Simulation summary

formula  symmetry  theory  result  lab value
3R-WS$_{2}$  R3m  r2SCANh  computed bandgap 1.60 eV  optical gap 2.07 eV (3R)
ScIn2AlN4  Amm2  PBEsol  bulk modulus B 150 GPa  -
K5H4F  R-3m  PBEsol  E$_{f}$ -0.72 eV per atom  -
MnFeSi8  Cmmm  PBEsol  computed bandgap 0.00 eV  -